Simulation summary

| formula | symmetry | functional | single-crystal elastic constant C44 [GPa] | Voigt-Reuss-Hill Poisson ratio ν_VRH | longitudinal acoustic velocity (polycrystalline average) [km s⁻¹] | transverse acoustic velocity v_T in polycrystalline form [km s⁻¹] | Debye temperature from elastic wave velocities [K] |
|---|---|---|---|---|---|---|---|
| VSiO4 | I41md | MACE-MPA-0 (machine-learned potential) | 139.5 | 0.278 | 9.841 | 5.454 | 865.2 |